DFT results

## 1T-HfS2 (space group P-3m1), -2% uniaxial strain along [1-100]
GLLB-SC results
me*: 0.56 m_0

## Ga2InBN4 (space group Pm)
vdW-DF results
me*: 0.21 m_0

## SnSSe (space group P3m1), -0.8% biaxial strain parallel to (0001)
PBEsol+D3 results
remark: doubtful: the gap is so narrow that the bands may be inverted
me*: 0.28 m_0

## YTaO4 (space group P-4m2)
r2SCAN meta-GGA results
remark: doubtful
me*: 0.90 m_0